Simulation summary

## davemaoite (calcium metasilicate) in Pm$\bar{3}$m, #221, at a pressure of 3 GPa
DFT-LDA results
hole effective mass (harmonic mean over directions): 0.852 m_e